Computed values

O dangling bond (backed by one Ge) with added H near the interface of GeO2 on Ge(001), distance from interface 2 into the amorphous GeO2: 5.0 Å; hybrid DFT (HSE06) (remark: one site in one model; shallow levels aren't counted; a lower structure may be missing); defect charge stable across the Ge bandgap: 0.00 e